We ran r2SCAN+rVV10 on the reaction TiCl3* → TiCl2* + Cl* (further dissociation; following TiCl4 → TiCl3* + Cl*; the grafted Ti is bonded to one N of the surface) on bare TiN(100) (1.16 nm² cell) and found that its Bader charge of the reacting Cl atom at the transition state is -0.70 e.